{"compound": "Fe3O6Te", "space_group": "R-3, #148", "method": "CHGNet 0.3.0 (machine-learned potential)", "remark": "not the ground state; doubtful: it relaxed to a cell whose proportions differ from the given one's by over 8%", "lowest q = 0 optical phonon frequency ν_opt (minus sign if imaginary) [1/cm]": 79.11}
{"compound": "In2AlP2As", "space_group": "P3m1", "method": "DFT-PBE", "lowest q = 0 optical phonon frequency ν_opt (minus sign if imaginary) [1/cm]": 47.11}